{"compound": "Hf6PdSn", "space_group": "P3", "method": "HSEsol", "computed bandgap energy [eV]": 0.0}
{"compound": "CoPd7Si2", "space_group": "I4/mmm", "method": "GGA-PBEsol", "computed bandgap energy [eV]": 0.0}
{"compound": "YBrClI", "space_group": "P-1", "system": "ε = +1% along [010], all other strain components zero", "method": "RS-DDH", "computed bandgap energy [eV]": 4.3}
{"compound": "CuAgGa2S3Te", "space_group": "Cm", "method": "MS2", "computed bandgap energy [eV]": 0.4}